First-principles data

IrF₆* dissociation to IrF₅* + F* on O/Ir(111) with 7.8 O atoms/nm², lateral cell area: 1.03 nm² by RPBE//rev-vdW-DF2 → reaction barrier measured from the adsorbed reactant 1.44 eV, apparent activation energy relative to the gas-phase reactant 1.17 eV, ΔE_a,app (covered − clean), with gas-phase reference states 1.91 eV